First-principles data

* AgTl4RbO2S (P4/mmm, no. 123): PBEsol+D3(BJ) (remark: doubtful: it includes the strain energy of another functional's geometry) ΔH_mix relative to Rb5AgO2S (P4/mmm) and Tl5AgO2S (P4/mmm) 3.698 meV/atom